Computed values

According to detailed balance with unit sticking on optB88-vdW//rev-vdW-DF2, adsorbed Si2H6 on Si-terminated C54-TiSi2(111) (remark: the same calculation in rev-vdW-DF2 missed its lab check on binding energies; some starts fell apart, so it may be short-lived) has a log10 of the desorption rate constant in s⁻¹ (200 °C) of 10.7, a log10 of the desorption rate constant in s⁻¹ (300 °C) of 11.6 and a log10 of the desorption rate constant in s⁻¹ (400 °C) of 12.2.
At the HISS level, a pair made of a N atom occupying an O lattice site and a H interstitial in monoclinic hafnium(IV) oxide (3-coordinate O site, mean O–Hf bond length 2.08 Å, spin-only moments 1 μB (charge +1) and 0 μB (charge 0)) (remark: one charge is never the lowest (negative U); the host also self-traps holes; such barriers missed their lab check, and real ones can be far lower) shows a classical capture barrier from the configuration-coordinate curves (hole capture at charge 0) of 0.04 eV and a Marcus capture barrier (hole capture at charge 0) of 0.02 eV.
At the LAK on r2SCAN geometries level, an O atom (bonded to 1 In, 1 Ga and 2 Zn at 1.91 to 2.37 Å) in amorphous InGaZnO4 (cooled at 270 K/ps) (defect-free, quenched sample 4) (remark: such values missed their lab check; a learned potential made the glass) shows a quadrupole coupling C_Q of ¹⁷O of 4.89 MHz.
At the LAK on r2SCAN geometries level, an O atom (bonded to 2 In and 1 Ga; 2.87 Å from the defect) at interstitial H (charge +1; as a hydroxyl; nearest metals Ga at 2.3 Å, Zn at 2.4 Å, Ga at 2.8 Å, In at 3.1 Å and Zn at 3.2 Å) in amorphous In-Ga-Zn-O (In:Ga:Zn = 4:2:3) (remark: such values missed their lab check; a learned potential made the glass) shows a quadrupole coupling C_Q of ¹⁷O of 2.99 MHz.
According to PBEsol on r2SCAN geometries, Zn_Cd at the (111) intrinsic stacking fault in cadmium(II) telluride in F-43m, #216 (net charge 0 e) (remark: not checked against measurements) has a segregation energy (on the site nearest the fault plane, negative if bound) of 0.011 eV and a segregation energy (on the lowest site near the fault, negative if bound) of 0.002 eV.
At the transition-state theory on rev-vdW-DF2 on r2SCAN+rVV10 geometries level, one N2 molecule in SiO2 in the amorphous state (remark: not checked against measurements; a learned potential made the glass; uncertain by an order of magnitude or more) shows a log10 of the permeability in mol/(m s Pa) (dilute gas, 25 °C, median over 5 cells) of -31.4, a log10 of the permeability in mol/(m s Pa) (dilute gas, 200 °C, median over 5 cells) of -25.4, a log10 of the permeability in mol/(m s Pa) (dilute gas, 400 °C, median over 5 cells) of -22.3 and a log10 of the permeability in mol/(m s Pa) (dilute gas, 900 °C, median over 5 cells) of -19.0.
According to ωB97M(2)//PBE0-D3(BJ), the gas-phase reaction InHI2 → InHI + I (remark: not checked against measurements) has a bond dissociation enthalpy at 298 K of 276.8 kJ/mol.
According to r2SCAN+rVV10, layered h-AlN (constrained flat) with 8.33% Y on the cation sublattice and the dopants restricted to every other c-plane (Al44Y4N48 cell at its equilibrium lattice parameters) has a volume per cation site of 20.67 Å³ and a c/a ratio of 1.279.
According to B2GP-PLYP-D3(BJ)//ωB97X-D3(BJ), the gas-phase ion-pair dissociation e⁻ + WS2 → WS⁺ + S⁻ + e⁻ (remark: not checked against measurements; a ground state's spin is unsure; spin-contaminated) has a thermochemical threshold energy at 0 K of 10.88 eV.
According to scalar-relativistic MP2, a two-atom system of uncharged Na and Pd in free space (state: lowest found, energy reference: free atoms) (remark: not checked against measurements; less sure, as one determinant describes the pair poorly) has an interaction energy (0.7 Å apart) of 332.5 eV.
At the r2SCAN on r2SCAN+rVV10 geometries level, a free-standing (101) slab of tetragonal (P42/nmc) Hf0.5Zr0.5O2 with 6 cation layers (indexed on a 3.6 × 3.6 × 5.2 Å cell, Hf and Zr in alternate planes, bare, doped with 2 Gd for Hf and 1 O vacancy per 45 Å² cell, dopants in the outermost cation layer) (remark: not checked against measurements; the doped film is only metastable) shows a solution energy (taking up bixbyite Gd2O3 and giving off monoclinic HfO2) of -0.943 eV per Gd and a change on doping in the vacuum-level step (face near the dopants minus far face) of -0.14 eV.
According to ωB97M-V//r2SCAN+rVV10, the reaction Ni(acnac)2* + 2 H* (on O) → Ni vacancy holding 2 H + Ni(acnac)2(g) (acnac = 4-iminopent-2-en-2-olate) at a top Ni atom (originally bonded to 5 O) on clean NiO(100) surface (cell area 1.38 nm²) (remark: not checked against measurements) has a desorption energy of the etch product of 2.83 eV.
At the LC-ωPBE-D3(BJ)/SMD//B3LYP-D4 with no outer waters level, the aqueous equilibrium [VO(OH)3] + H2O2 + H2O ⇌ [VO(O2)(OH)(H2O)3] (ligand, in any protonation state: peroxide) (remark: not checked against measurements, and ωB97M-V/SMD's mean absolute error on binding constants is 8.1 log units) shows a log10 of the equilibrium constant at 25 °C of -6.4.
According to DFT (r2SCAN), a pair made of an O atom occupying an As lattice site and a H interstitial in zinc blende aluminium arsenide (charge 0, Cs symmetry, local vibrational mode: the 9th highest of 10 found about its light atoms, in a phonon gap) (remark: further local modes may be missing) has a share of the mode's kinetic energy (on an Al 1.88 Å from the defect's O, the higher in share of 2 such) of 0.19, a share of the mode's kinetic energy (on an Al 1.88 Å from the defect's O, the lower in share of 2 such) of 0.18, a share of the mode's kinetic energy (on the defect's O) of 0.12, a share of the mode's kinetic energy (on a nearby As, the highest in share of 3 such) of 0.11, a share of the mode's kinetic energy (on a nearby As, the 2nd highest in share of 3 such) of 0.11 and a share of the mode's kinetic energy (on an Al 1.86 Å from the defect's H) of 0.04.
At the a mean-field microkinetic model on RPBE//rev-vdW-DF2 (worse than guessing on published processes) level, thermal ALD of W on W(110) from WO2Cl2, then O2 (doses: 10 Pa for 2 s then 100 Pa for 10 s, with 5 s purges) (remark: this model missed its lab check; saturation is unsure, as dense layers rebuild the surface; no growth of W, with solid W17O47 favoured; that may be false, as this functional puts deposition too far uphill) shows a net W growth per cycle (300 °C) of 0.00 atoms/nm².
At the HSE06-D3(BJ)//r2SCAN+rVV10 level, the reaction HfCl4 → HfCl3* + Cl* (dissociative adsorption) on Cu2O(111) clean surface (surface supercell of 1.24 nm²) (remark: not checked against measurements; the reference surface relaxed to a lower form) shows an adsorption energy before reaction (negative if bound) of -3.83 eV and a reaction energy (from the separated reactants to the product) of -3.30 eV.
According to r2SCAN ΔSCF on r2SCAN+rVV10 geometries, an O atom (in OS; bonded to S, and to Ir of the surface) of reacted SOCl2 (split into OS (on Ir) and 2 × Cl (on Ir)) on clean Ir(111) (adsorbate coverage of 0.98 per nm²) (remark: not checked against measurements; other products may be lower) has a core-level O 1s binding-energy shift (relative to O bonded to S in gaseous SOCl2, after adding the adsorbate-free surface's work function) of -3.51 eV, an initial-state part of the O 1s shift (relative to O bonded to S in gaseous SOCl2, after adding the adsorbate-free surface's work function) of -0.02 eV and a final-state (screening) part of the O 1s shift (relative to O bonded to S in gaseous SOCl2, after adding the adsorbate-free surface's work function) of -3.49 eV.
According to r2SCAN ΔSCF on r2SCAN+rVV10 geometries, a surface Ti atom (bonded to 6 O; 1.5 Å below the adsorbate-free surface's top heavy atom) beside the adsorbed product of the step O-H* + MoO2Cl2 → O-MoO2Cl* + HCl on hydroxylated anatase TiO2(001) surface (4.7 terminal OH/nm²) (adsorbate coverage of 0.78 per nm²) (remark: its lab check passed, but had no case like this; the real surface's full reconstruction is left out; the product may have lower forms; less sure for a transition metal in a compound) has a core-level Ti 2p3/2 binding-energy shift (relative to the substrate's own line) of -0.06 eV, an initial-state part of the Ti 2p3/2 shift (relative to the substrate's own line) of -0.18 eV and a final-state (screening) part of the Ti 2p3/2 shift (relative to the substrate's own line) of 0.12 eV.
According to DFT (PBEsol), wurtzite Al0.75Sc0.25N with 8.33% B on the cation sublattice ((0001) layer biaxially strained by -1%, one quasi-random Al32Sc12B4N48 structure, one polar domain) (remark: not checked against measurements) has a piezoelectric constant e33 of 2.08 C/m², a piezoelectric constant e31 of -0.61 C/m², a piezoelectric constant e15 of -0.34 C/m² and a piezoelectric constant e31,f of a clamped film of -1.64 C/m².
According to transition-state theory on r2SCAN+rVV10, the reaction Ru(dmpd)2 → C14H21Ru* + H* (by C-H scission; Ru(dmpd)2 = bis(2,4-dimethylpentadienyl)ruthenium) on amorphous WO3 with 4.1 OH per nm² (a model of tungsten's native oxide) (1.46 nm² cell, gas at 10 Pa) (remark: this method missed its lab check on sticking probabilities; a higher saddle may lie on the way; an unconfirmed saddle; an upper limit; one patch of a glass that a learned potential made; with estimated vibrations) has a log10 of the prefactor of the reaction from the adsorbed state in s⁻¹ (250 °C) of 13.1 and a log10 of the rate constant of the reaction from the adsorbed state in s⁻¹ (250 °C) of -5.1.
At the rev-vdW-DF2 level, breakdown of CHNH already adsorbed on molybdenum (111) into CH* and NH* (remark: this method missed its lab check) shows an activation barrier from the adsorbed reactant of 0.39 eV.
According to HSE06 on r2SCAN+rVV10 geometries, a free-standing (101) film of 8 cation layers cut from polar orthorhombic (Pca21) ZrO2 (polar axis c, at +3% biaxial strain, with 1 × (OH⁻ added on the positive face and H⁺ added on the negative face) per 39 Å² cell) (remark: not checked against measurements; sensitive to the arrangement of H) has a vacuum level at the polarization's positive face minus that at its negative face of 1.78 eV and a change in ionisation energy from the bare film (from the bulk band edge, mean of both faces) of 0.40 eV.
At the rev-vdW-DF2 level, the reaction Ru(CH3NC(CH3)NCH2)(Me-amd)(CO)2* → Ru(Me-amd)(CO)2* + CH3NC(CH3)NCH2* on Ru(0001) (Me-amd: N,N'-dimethylacetamidinate) (remark: this method puts whole depositions too far uphill) shows a reaction energy (each species adsorbed separately) of -0.60 eV.
According to DFT (r2SCAN), SiC in P63mc (4H polytype, in tension along [10-10], other stresses relaxed) has a strain energy (at 1% tensile strain) of 1.6 meV/atom, a strain energy (at 2.5% tensile strain) of 9.8 meV/atom, a strain energy (at 5% tensile strain) of 38.0 meV/atom, a strain energy (at 7.5% tensile strain) of 82.8 meV/atom, a strain energy (at 10% tensile strain) of 141.8 meV/atom and a strain energy (at 12.5% tensile strain) of 212.3 meV/atom.
At the transition-state theory on ωB97M-V//r2SCAN+rVV10 level, the reaction [C4H7O2]* + MoO2Cl2 → Cl* + [C4H7O2]MoO2Cl at a full inhibitor layer of butanoic acid (bound by nPrCOOH + NH2* → C4H7O2* + NH3; 4.3 per nm²), less one molecule per cell, on a-Si3N4 with an areal density of 4.3 per nm² for NH2 and 4.3 per nm² for NH (surface cell area 1.16 nm², p = 10 Pa) (remark: not checked against measurements; an unconfirmed saddle; its edge-sharing tetrahedra may be unusually reactive; one patch of a glass that a learned potential made; the slab has a lower form; with estimated vibrations) shows a log10 of the net rate per site in s⁻¹, ignoring competing reactions (250 °C) of -8.4, a log10 of the net rate per site in s⁻¹, ignoring competing reactions (400 °C) of -6.7 and a log10 of the net rate per site in s⁻¹, ignoring competing reactions (550 °C) of -5.6.
According to RPBE + dilute-defect thermodynamics, interstitial Si in W5Si3 in I4/mcm (Si-Si dumbbell on Si's site, oriented about ⟨001⟩) (remark: not checked against measurements) has an effective (Arrhenius) formation energy at 300 °C (stoichiometric crystal) of 5.21 eV, an effective (Arrhenius) formation energy at 300 °C (0.2 at.% excess Si) of 4.61 eV and an effective (Arrhenius) formation energy at 300 °C (0.2 at.% excess W) of 5.43 eV.
At the DFT (r2SCAN) level, an O atom (bonded to 2 In and 2 Zn; 3.69 Å from the defect) at interstitial H (charge -1; as a hydroxyl; nearest metals Zn at 2.6 Å, In at 2.7 Å, In at 2.8 Å, Zn at 2.9 Å and Zn at 2.9 Å) in amorphous InZnO_x (In/Zn = 1/3) (remark: not checked against measurements; a learned potential made the glass; it may ionize in a larger cell; metals trap two of the electrons, and in HSE06 such forms are almost never as stable as charge +1; without the cell's charged background, about 0.2 eV higher per unit of positive charge; with the core hole its sign may differ) shows an initial-state O 1s binding-energy shift (relative to its element's mean in the defect-free film) of 0.39 eV and an initial-state O 1s binding-energy shift (relative to the same atom without the defect) of 0.00 eV.
According to ωB97M-V//ωB97X-D3(BJ), the bimolecular gas-phase exchange SiBr4 + SiH2Cl2 → SiBr3Cl + SiH2BrCl has a Eckart tunneling factor at the highest transition state (100 °C) of 1, a Eckart tunneling factor at the highest transition state (200 °C) of 1, a Eckart tunneling factor at the highest transition state (300 °C) of 1 and a Eckart tunneling factor at the highest transition state (400 °C) of 1.
According to binary-encounter-Bethe (BEB) theory on Hartree-Fock orbitals with an ωB97M-V threshold, gaseous Nb(NH2)3 (name: triamidoniobium) (remark: not checked against measurements; Hartree-Fock's electronic state may differ from DFT's) has an electron-impact ionization rate coefficient (Maxwellian electrons, kT = 2 eV) of 9.9e-16 m³/s, an electron-impact ionization rate coefficient (Maxwellian electrons, kT = 3 eV) of 5.2e-15 m³/s, an electron-impact ionization rate coefficient (Maxwellian electrons, kT = 5 eV) of 2.5e-14 m³/s and an electron-impact ionization rate coefficient (Maxwellian electrons, kT = 10 eV) of 1.1e-13 m³/s.
According to transition-state theory with Eckart tunneling on PBE0-D3(BJ)//ωB97X-D3(BJ), the gas-phase ligand exchange Pt(MeCp)(CH3)3 + SiH2I2 → Pt(MeCp)(CH3)2I + SiH2ICH3 (remark: not checked against measurements; part of the path wasn't followed, so the barrier may be higher) has a log10 of the rate constant in cm³ molecule⁻¹ s⁻¹ (100 °C, high-pressure limit) of -34.2, a log10 of the rate constant in cm³ molecule⁻¹ s⁻¹ (200 °C, high-pressure limit) of -30.5, a log10 of the rate constant in cm³ molecule⁻¹ s⁻¹ (300 °C, high-pressure limit) of -28.1 and a log10 of the rate constant in cm³ molecule⁻¹ s⁻¹ (400 °C, high-pressure limit) of -26.4.
At the r2SCAN-D4//PBE0-D3(BJ) level, the gas-phase reaction BCl2(OEt) → BCl2(OH) + C2H4 (remark: not checked against measurements) shows an activation enthalpy at 298 K (one step) of 230.6 kJ/mol.
At the a collision-limit estimate on PBE0-D3(BJ) level, the gas-phase reaction Zr(SiH3)(OMe)3 → Zr(SiH3)(OMe)2 + OMe (remark: not checked against measurements) shows a log10 of an upper bound on the high-pressure rate constant in s⁻¹ (200 °C) of -33.8, a log10 of an upper bound on the high-pressure rate constant in s⁻¹ (300 °C) of -24.5 and a log10 of an upper bound on the high-pressure rate constant in s⁻¹ (400 °C) of -18.0.